Calculated properties

1. amorphous SiO₂ surface bearing 4.1 OH groups per nm², reaction [C4H7O2]* + Mo(CO)6 → [C4H7O2]Mo(CO)5* + CO at a full inhibitor layer of butanoic acid (bound by nPrCOOH + OH* → C4H7O2* + H2O; 3.4 per nm²), 1.45 nm² cell: r²SCAN+rVV10 (remark: not checked against measurements; an unconfirmed saddle; one patch of a glass that a learned potential made; the slab has a lower form) transition-state energy (relative to the separated reactants) 0.43 eV, activation barrier (from the adsorbed state) 0.98 eV